Within DD-RSH-CAM, Mn$_{i}$ in MgAl$_{2}$O$_{4}$ spinel (Fd$\bar{3}$m) is found to have a distance between Mn and its nearest neighbor O in the -3 charge state of 2.06 Å.